Simulation summary

We ran RPBE adsorption energies and vibrations in a desorption rate by detailed balance on Pt3Sn/Pt(111) at −0.7% strain, 100 °C and found that its desorption temperature is 287 K.